Within PET-OMAD-S (machine-learned potential), a neutral Pd vacancy (site 1 of 3) in La2Pd4Ge3Si in P-4m2 (30-atom cell, from the pure elements) is found to have an E_form of 1.66 eV. Within GGA-PBEsol, Cs4KH5 in R-3m is found to have an elastic constant C13 of 6.88 GPa, an elastic constant C33 of 19.42 GPa, an elastic constant C44 of 10.30 GPa, a ν_VRH of 0.212, a longitudinal wave speed cL in a polycrystal of 2.524 km/s and a speed of sound (shear waves, polycrystal) of 1.526 km/s. A substitutional Ta impurity at the Sc site in ScAg2Sb in P4/mmm, No. 123 (substitution level 1/8) was studied in r2SCAN-L (remark: doubtful: it includes the strain energy of another functional's geometry), where its ΔE_sub equals 2.72 eV. Within GGA-PBEsol, a substitutional Ta impurity at the Nb site (6-fold site) in Dion–Jacobson phase CsSr2Nb3O10 (substitution level 1/6) is found to have a ΔE_sub of -0.68 eV. Within r2SCAN meta-GGA, Ni3Bi2Se2 in C2/m is found to have a density of electronic states g(E) within roughly 0.4 eV on either side of the Fermi level of 0.333 states/eV per atom. Within r2SCAN+SOC, the (100) surface of Ti2NbZn in I4/mmm (5.9 Å film) is found to have a surface energy σ of 2.01 J/m^2. A substitutional N impurity at the O site (site 7 of 7) in CaMnP2O7 in P-1, No. 2 (substitution level 1/28) was studied in HISS, where its calculated E_LUMO − E_HOMO equals 3.270 eV, its total spin magnetic moment of the cell equals 19 Bohr magnetons and its largest local spin magnetic moment μ_spin equals 4.497 Bohr magnetons. Within MACE-MPA-0 (machine-learned potential), Lu substituting for Sc (site 1 of 3) in Sc5IrZn4 in P4/mmm (1 in 20) is found to have a ΔE_sub of 0.11 eV. A substitutional Pb impurity at the Pt site in Ru3PtPd2Si3 in Pm, No. 6 (substitution level 1/4) was studied in r2SCAN+SOC (remark: doubtful: it includes the strain energy of another functional's geometry), where its ΔE_sub equals 3.57 eV. Within r2SCAN meta-GGA, the (11-20) surface plane of Zr2GaC in R-3m, No. 166 (6.6 Å slab) is found to have a surface energy σ of 2.24 J/m^2. Within HISS, SrCu7O12 in Im-3, No. 204 is found to have a density of electronic states g(E) within roughly 0.4 eV on either side of the Fermi level of 0.186 states/eV per atom. A (100) film of HfCuSi2 (about 7 Å thick, with Ni for the outermost Cu) was studied in HSE06 hybrid DFT, where its WF equals 4.34 eV. Within HSE06 hybrid DFT, a (110) thin film of YSi2 (≈8 Å thick, Y → Sc substitution at the outermost Y sites) is found to have a density of electronic states g(E) within roughly 0.2 eV on either side of the Fermi level of 0.351 states/eV per atom. The (110) surface plane of Hf2NbCN2 in I4mm, No. 107 (4.5 Å slab) was studied in HSE06 hybrid DFT, where its WF equals 2.35 eV. A neutral F-site vacancy in KNaTiF6 in P312, No. 149 (periodic cell with 27 atoms) was studied in r2SCAN meta-GGA, where its calculated widest DOS gap near the Fermi level EF equals 5.343 eV and its calculated E_LUMO − E_HOMO equals 0.015 eV. Within GGA-PBEsol, the (010) surface plane of Cu7Zn2Ga2 in Imm2, No. 44 (10.8 Å slab) is found to have a surface energy σ of 1.42 J/m^2.